* W3Re [Pm-3n], -3% isotropic strain within the (001) plane: DFT-PBE electronic density of states near the Fermi level (within about 0.2 eV) 0.762 states/eV per atom
* ordered Ta0.5Nb0.5N [C2/m], ε_biax = +3% in the (001) plane, all other strains zero: DFT-PBE electronic density of states near the Fermi level (within about 0.2 eV) 0.202 states/eV per atom, E_strain 42.95 meV per atom, half-trace of the in-plane stress tensor (compression negative) 19.75 GPa
* GaB3As4 [Imm2], at 3 GPa: GFN1-xTB (tight binding) (remark: doubtful: it relaxed to a cell whose proportions differ from the given one's by over 8%) electronic density of states near the Fermi level (within about 0.2 eV) 0.139 states/eV per atom
* Hf2Zr2CN2 [R3m], -0.75% biaxial strain in the (0001) plane: PW91 electronic density of states near the Fermi level (within about 0.2 eV) 0.386 states/eV per atom
* ordered W0.75Mo0.25C [Imm2], under uniaxial strain of +1.5% in the [100] direction: optB88-vdW electronic density of states near the Fermi level (within about 0.2 eV) 0.163 states/eV per atom
* ordered ReS1.5Te0.5 [P3m1]: PBE+D3(BJ) electronic density of states near the Fermi level (within about 0.2 eV) 0.685 states/eV per atom, spin polarization near the Fermi level 19.60 %, largest atomic spin magnetic moment 0.470 Bohr magnetons
* Ge2SbGaTe5 [P3m1], -0.8% isotropic strain within the (0001) plane: DFT-PBEsol electronic density of states near the Fermi level (within about 0.2 eV) 0.318 states/eV per atom
* ZrVS4 [P-6m2], +1% isotropic strain within the (0001) plane: DFT-r2SCAN electronic density of states near the Fermi level (within about 0.2 eV) 0.180 states/eV per atom, spin polarization near the Fermi level 37.79 %, largest atomic spin magnetic moment 1.086 Bohr magnetons
* Cd2SbCl [P3m1]: DFT-PBE electronic density of states near the Fermi level (within about 0.2 eV) 0.227 states/eV per atom, Fermi-surface average of vF 6.304 10⁵ m/s
* Pt2Bi [P4/nmm]: DFT-PBE electronic density of states near the Fermi level (within about 0.2 eV) 0.501 states/eV per atom
* full-Heusler Co2FeSi: DFT-PBE (remark: doubtful) electronic density of states near the Fermi level (within about 0.2 eV) 0.785 states/eV per atom, spin polarization near the Fermi level -52.75 %
* TiAlSb2 [P-4m2]: WC electronic density of states near the Fermi level (within about 0.2 eV) 0.887 states/eV per atom, Fermi-surface average of vF 1.827 10⁵ m/s, spin polarization near the Fermi level 83.59 %, largest atomic spin magnetic moment 0.715 Bohr magnetons
* PtPdSi2 [Pmc2_1], ε_biax = +3.6% in the (010) plane, all other strains zero: DFT-r2SCAN electronic density of states near the Fermi level (within about 0.2 eV) 0.250 states/eV per atom, E_strain 41.46 meV per atom, half-trace of the in-plane stress tensor (compression negative) 11.12 GPa
* RuNiGeSi [P2_1/m], +4.5% isotropic strain within the (010) plane: DFT-PBE electronic density of states near the Fermi level (within about 0.2 eV) 0.455 states/eV per atom, E_strain 48.12 meV per atom, half-trace of the in-plane stress tensor (compression negative) 11.97 GPa
* PdPb2 [I4/mcm], at 0.5 GPa: DFT-PBE electronic density of states near the Fermi level (within about 0.2 eV) 0.485 states/eV per atom
* HfTiSi4 [Amm2], +3% biaxial strain in the (001) plane, other dimensions held: WC electronic density of states near the Fermi level (within about 0.2 eV) 0.290 states/eV per atom